Calculated properties

[r²SCAN+rVV10] stack of two antiparallel SnS2 monolayers slipping from the AbC AcB to the AbC BaC stacking sequence, at 2 GPa vertical pressure, sites listed from the bottom up, capitals for anions (remark: this method missed its lab check): domain wall (DW) width (shear type, Frenkel-Kontorova estimate) = 2.69 nm
[HISS + transition-state theory with a kT/h prefactor] V_N near the Si3N4/Al0.25Ga0.75N interface on the polar faces of Al0.25Ga0.75N, 1.2 Å into the amorphous Si3N4 from interface 1, the metal face, (0001), of Al0.25Ga0.75N against Si3N4, total charge +1, reaction: the N vacancy + H2 → 2 H on its cations (remark: one path at one site in one model; not checked against measurements): log10(k_forward [s⁻¹]), ZPE included, at 125 °C = 7.2, log10(k_forward [s⁻¹]), ZPE included, at 400 °C = 9.8, log10 k_−1 (k_−1 in s⁻¹, reverse step, ZPE-corrected) at 125 °C = -18.2, log10 k_−1 (k_−1 in s⁻¹, reverse step, ZPE-corrected) at 400 °C = -5.3